Simulation summary

When Ta2Se3 (space group P21/m, monoclinic) (+1.2% (100) biaxial strain) is calculated with DFT-PBEsol, the atomic volume is 19.7 A^3/atom.

We ran DFT (LDA) on MgTiNi4 (space group F-43m, cubic) and found that its atomic volume is 11.9 A^3/atom.

We ran BEEF-vdW on BaSnO2 (space group Pmmn, orthorhombic) and found that its atomic volume is 25.9 A^3/atom.

When Ag3BiTe4 (space group I-42m, tetragonal) is calculated with hybrid DFT (HSE06), the atomic volume is 34.1 A^3/atom.